r²SCAN run on Σ59 (553)[1-10] symmetric tilt grain boundary in diamond-cubic C (remark: from thin grains and few k-points, so it can be tenths of an eV off) finished: position of the highest occupied level relative to the bulk valence band edge = -0.24 eV, lowest empty level referenced to the bulk CBM = -0.17 eV
harmonic transition-state theory on r²SCAN+rVV10//rev-vdW-DF2 run on reaction Ni(iPr-amd)* → Ni* + iPr-amd* on Al/Ni-terminated NiAl(110), iPr-amd: N,N'-diisopropylacetamidinate (remark: the same calculation in rev-vdW-DF2 missed its lab check on barriers) finished: log10 k_fwd (s⁻¹) at 200 °C = 1.9, log10 k_fwd (s⁻¹) at 300 °C = 3.7, log10 k_fwd (s⁻¹) at 400 °C = 5.0, log10 of the reverse rate constant in s⁻¹ at 300 °C, per site at unit coverages = 7.0
TASK run on an O vacancy near the interface of amorphous SiO2 on amorphous InGaZnO4, 2.2 Å into the amorphous InGaZnO4 from interface 2, at a site bonded to 1 Ga + 2 Zn (remark: one site in one model; shallow levels aren't counted; the defect moves or rebonds away from this site; a lower structure may be missing) finished: thermodynamically stable charge state with EF at the valence band maximum of amorphous InGaZnO4 = 2 e, most stable charge state when EF lies at the CBM of a-InGaZnO4 = 0.00 e
LAK on r²SCAN geometries run on amorphous In-Ga-O with In:Ga = 1:2, Ga atom (bonded to 4 O; 3.03 Å from the defect) at an O vacancy (charge +2; the missing O was bonded to 2 In and 1 Ga; nearest metals Ga at 2.1 Å, In at 2.4 Å, In at 2.7 Å, Ga at 3.0 Å and Ga at 3.4 Å) (remark: such values missed their lab check; a learned potential made the glass) finished: C_Q (e²qQ/h) of ⁷¹Ga = 10.4 MHz
transition-state theory on optB88-vdW//r²SCAN+rVV10 run on α-cristobalite SiO2(101) with 4.9 Si-H per nm², tricarbonyl(trimethylenemethane)ruthenium adsorbed, 1.63 nm² cell, gas at 10 Pa (remark: not checked against measurements) finished: log10 of the equilibrium fractional coverage by the intact molecule at 250 °C, ignoring reactions = -8.5
CCSD(T)//ωB97X-D3(BJ) run on the gas-phase ion-pair formation e⁻ + InMe(SiMe3) → InMe⁻ + SiMe3⁺ + e⁻ (remark: not checked against measurements) finished: thermodynamic threshold (T = 0 K) = 7.14 eV
rev-vdW-DF2 run on AlF3* → AlF2* + F* on Ir(111) (remark: this method puts whole depositions too far uphill) finished: ΔE of reaction with adsorbates at infinite separation = 1.04 eV
rev-vdW-DF2//r²SCAN+rVV10 run on Si(110):H (1 H per top Si), etch step (*Si)(*SiH)SiF2 + H2O(g) → (*SiH)SiF2(OH) + *SiH (H2O breaking the Si-Si back bond; once the site has reacted with 1 HF), supercell cross-section 1.25 nm² (remark: r2SCAN+rVV10 missed its lab check on barriers; a higher saddle may lie on the way) finished: ΔE‡ relative to the adsorbed reactants = 0.83 eV, barrier height relative to the separated reactants = 0.61 eV, backward barrier = 2.05 eV
r²SCAN+rVV10 run on lone niobium atom on a free-standing one-layer 1T-HfSe2 membrane with one missing Se atom in the top face (remark: this method missed its lab check) finished: binding energy at the most stable site, relative to the free atom (positive = bound) = 4.65 eV, formation energy at the most stable site, referenced to bulk Nb = 2.11 eV
r²SCAN+rVV10 run on substitutional Ta on the Ti site at the (101)-oriented head-to-tail 90° domain wall of tetragonal PbTiO3, DW area 89 Å² per defect, defect charge state +1, frac. coords. (0.5, 0.5, 0.5) in the nonpolar parent cell (remark: not checked against measurements; the periodic cell distorts the wall's potential step; uncorrected for its images' field, which can attract the wall; a lower bound) finished: overall energy barrier for the domain wall to pass the defect, easier direction = 0.134 eV, Ea for domain-wall motion past the defect (overall, hard direction) = 0.164 eV
rev-vdW-DF2 run on single Se adatom on 4% biaxially tensile-strained freestanding monolayer 2H-WSe2 (remark: not checked against measurements) finished: binding energy of the free neutral atom to the sheet (positive if bound) = 1.44 eV
GGA-PBEsol run on (021) twinning interface in monoclinic HfO2 (remark: from thin grains and few k-points, so it can be tenths of an eV off) finished: calculated Eg = 4.10 eV